Ge2Sn3Si3 (R3m, no. 160) (0.5 GPa) was studied in MACE-MPA-0 (machine-learned potential), where its volume equals 26.1 Å³/atom.